Computed values

HfAl [Cmcm], pair made of an Al monovacancy and N in an interstitial position, in a hole beside the vacant site by r2SCAN meta-GGA (remark: not checked against measurements; a lower pair with a displaced host atom isn't counted) -> ΔEf relative to the most stable N site (Hf-rich limit set by E_f = 0 for a native defect) 0.86 eV, ΔEf relative to the most stable N site (Al-rich limit set by E_f = 0 for a native defect) 2.19 eV, defect formation energy relative to the lowest-energy N site, with chemical potentials halfway between their extremes 1.53 eV